When CaAg5 (space group P6/mmm, No. 191) is calculated with AM05, the formation energy is -0.15 eV/atom. When Ga4Al2SbPAs4 (space group C2) (+2% biaxial strain in the (001) plane) is calculated with DFT-PBEsol, the hole mass (harmonic mean over directions) is 0.090 m_e, the energy relative to the unstrained cell is 5.852 meV/atom and the mean in-plane stress, positive in tension is 2.034 GPa.